Calculated properties

Zn5AuCa2 (Cmcm, orthorhombic) | DFT-r2SCAN | density: 6.41 g/cm³ | energy above competing phases: 28 meV/atom | cohesive energy: 2.25 eV/atom | states at Fermi level: 0.43 per eV per atom
Mn4LaSi2 (Cmmm, orthorhombic), NSP calculation | DFT-r2SCAN | density: 6.70 g/cm³ | cohesive energy: 3.91 eV/atom | states at Fermi level: 0.681 per eV per atom
RhAs (Pnma, orthorhombic) | DFT-r2SCAN | density: 9.46 g/cm³ | energy above competing phases: 23 meV/atom | cohesive energy: 4.68 eV/atom | states at Fermi level: 0.43 per eV per atom [experimental value: density 9.72 g/cm³ (cherepanovite)]
Er2Si2O7 (P21/c, monoclinic) | DFT-r2SCAN | density: 6.03 g/cm³ | energy above competing phases: -23 meV/atom [experimental value: density 5.82 g/cm³ (type D (monoclinic), powder, 293 K, pycnometer)]
Hg3Zn2TeSe4 (Imm2) | r2SCAN+rVV10 | density: 7.22 g/cm³ | energy above competing phases: 40 meV/atom | cohesive energy: 2.32 eV/atom | states at Fermi level: 0.01 per eV per atom
HfTlF5 (P21/c, monoclinic) | DFT-r2SCAN | density: 7.65 g/cm³ | energy above competing phases: -19 meV/atom | cohesive energy: 5.35 eV/atom
Lu5Si3N (P63/mcm, hexagonal) | DFT-r2SCAN | density: 9.20 g/cm³ | energy above competing phases: 24 meV/atom | cohesive energy: 5.55 eV/atom | states at Fermi level: 0.11 per eV per atom
Hf2NbGe2 (P4/mbm) | DFT-r2SCAN | density: 10.98 g/cm³ | energy above competing phases: -4 meV/atom | cohesive energy: 6.13 eV/atom | states at Fermi level: 0.36 per eV per atom
Au7Pd5 (C2/m, monoclinic) | r2SCAN+rVV10 | density: 16.41 g/cm³ | energy above competing phases: -2 meV/atom | cohesive energy: 4.19 eV/atom | states at Fermi level: 0.30 per eV per atom
BiAsS3 (P212121, orthorhombic) | r2SCAN+rVV10 | density: 5.19 g/cm³ | cohesive energy: 3.24 eV/atom
InY3 (Pm-3m, cubic) | DFT-r2SCAN | density: 5.46 g/cm³ | energy above competing phases: 31 meV/atom | cohesive energy: 4.03 eV/atom | states at Fermi level: 0.69 per eV per atom
NaMgVO4 (Pnma) | r2SCAN+U | density: 3.27 g/cm³ | energy above competing phases: 1 meV/atom